Crystal & Symmetry & Theory & Intrinsic σ/τ at 600 K [×10¹⁸ per Ω m s] & Intrinsic σ/τ at 900 K [×10¹⁸ per Ω m s] \\
\hline
Al2CS & P-4m2, no. 115 & HSE06 with spin–orbit coupling & 3.5e-05 & 0.0037 \\
Ca3SnTe4 & P4/mmm, no. 123 & HSE06 with spin–orbit coupling & 0.0024 & 0.063 \\